Computed values

At the DFT (PBEsol) level, Va(Si)× (next to 2 Ge, 1 Si and 1 Sn) in Ge3Si4Sn5 (P1) (24-atom cell, from the pure elements) (remark: doubtful) shows a ΔE_f of 0.97 eV.
According to r2SCAN+SOC, La2Rh2Pd (P4/mbm) (remark: doubtful: it includes the strain energy of another functional's geometry) has a formation energy from the elements of -0.72 eV per atom.
According to r2SCAN+D3(BJ)-ATM, the (0 1 0) surface of Nb11Mo intermetallic (Cmmm) (20.8 Å film) has a theoretical electronic band gap of 0.00 eV.
According to PET-OMat-S (machine-learned potential), cobalt nickel silicide (Co2Ni3Si10) (I4/mmm) has a bulk elastic modulus of 149 GPa.
According to SevenNet-0 (machine-learned potential), Li(Si) (site 1 of 2) in silicon(IV) oxide (SiO2) (C2/m) (1 in 12) has a substitution energy E_sub of 9.31 eV.
At the HSE06 hybrid DFT level, a neutral Ti vacancy (6-fold site) in Ti3GeN2 (P63/mmc) (48-atom cell) shows a D(E) averaged from about 0.4 eV below to about 0.4 eV above E_F of 0.354 states/eV per atom.
At the vdW-DF-cx level, Sb(Si) in titanium tantalum silicide (TiTa2Si2) (P4/mbm) (1 in 12) (remark: doubtful: it includes the strain energy of another functional's geometry) shows a substitution energy E_sub of 2.89 eV.
According to HISS, the (11-20) surface of Mn3Fe2Co2 intermetallic (R-3m) (3.6 Å film) (remark: doubtful) has a work function Φ of 3.64 eV.
According to DFT-LDA, calcium lanthanum telluride (CaLa6Te8) (I4/mmm) (remark: doubtful) has a D(E) averaged from about 0.4 eV below to about 0.4 eV above E_F of 0.400 states/eV per atom.
At the HSE06 hybrid DFT level, the (001) surface of rock-salt InAs (Fm-3m) (11.3 Å film) (remark: doubtful: it includes the strain energy of another functional's geometry) shows a surface energy σ of 0.31 J/m². Measurements on InAs (F-43m) find a surface energy of 0.43 J/m² (single crystal, (110) face, indentation).
According to mTASK, In(Al) (site 2 of 4) in NiCu5Al4 intermetallic (P3m1) (25% In) (remark: doubtful) has a total spin moment m_s of the cell of 0.685 μB and a maximum site-projected spin moment of 0.731 μB.
At the r2SCAN meta-GGA level, the (010) surface of CaH2PbO2Br2 (Cm) (5.8 Å film) shows an IP of 6.67 eV.